We ran LAK ΔSCF on r²SCAN geometries on an In atom (neighbours O at 2.03, 2.09, 2.10, 2.16 and 2.37 Å; nearest metal In at 3.09 Å; 2.66 Å from the defect) at interstitial H (charge +1; as a hydroxyl; nearest metals In at 2.6 Å, In at 2.6 Å, In at 2.7 Å, In at 2.8 Å and Zn at 3.5 Å) in amorphous In-Ga-Zn oxide (In:Ga:Zn = 5:1:6) (remark: not checked against measurements; a learned potential made the glass; includes a lasting rearrangement of the glass; without the cell's charged background, about 0.2 eV higher per unit of positive charge) and found that its indium 3d core-level binding energy minus its mean value in the film without defects is 0.26 eV.
When an In atom (with a share of the trapped electrons; neighbours O at 2.14, 2.18, 2.33 and 2.60 Å; nearest metal In at 2.81 Å; 4.12 Å from the defect) at interstitial H (charge -1; as a hydroxyl; nearest metals Zn at 2.3 Å, Zn at 2.4 Å, In at 2.5 Å, In at 2.7 Å and In at 3.3 Å) in amorphous In-Ga-Zn oxide (In:Ga:Zn = 2:1:2) is calculated with r²SCAN ΔSCF (remark: not checked against measurements; a learned potential made the glass; metals trap two of the electrons, and in HSE06 such forms are almost never as stable as charge +1; includes a lasting rearrangement of the glass; without the cell's charged background, about 0.2 eV higher per unit of positive charge), the indium 3d core-level binding energy minus its mean value in the film without defects is -0.18 eV.